We ran DFT-PBEsol on Sr2FeZnO6 in Fm-3m, #225 and found that its spectral reflectance at 589 nm is 41.09 %, its imaginary refractive index (589 nm) is 2.123, its real part of the complex refractive index at 193 nm is 1.707 and its imaginary refractive index (193 nm) is 0.219.

When TaCo3 in R-3m, #166 is calculated with WC, the spectral reflectance at 589 nm is 62.81 %, the real part of the complex refractive index at 589 nm is 5.356, the imaginary refractive index (589 nm) is 4.149, the real part of the complex refractive index at 193 nm is 1.258 and the imaginary refractive index (193 nm) is 2.643.

When CoTi3Cu4 in P4mm (+1.8% shear strain between [110] and [001]) is calculated with DFT-PBEsol, the spectral reflectance at 589 nm is 62.76 %, the real part of the complex refractive index at 589 nm is 2.672, the imaginary refractive index (589 nm) is 3.901, the real part of the complex refractive index at 193 nm is 1.069 and the imaginary refractive index (193 nm) is 1.989.

We ran DFT-PBEsol on B4P2AsSb in P3m1, #156 and found that its spectral reflectance at 589 nm is 30.54 %, its real part of the complex refractive index at 589 nm is 3.470, its imaginary refractive index (589 nm) is 0.060, its real part of the complex refractive index at 193 nm is 1.994 and its imaginary refractive index (193 nm) is 3.509.